DFT results

## AlB2-type HfB2 (space group P6/mmm), under 4 GPa
DFT-PBEsol results
lowest zone-center optical phonon frequency (negative if imaginary): 460.3 cm^-1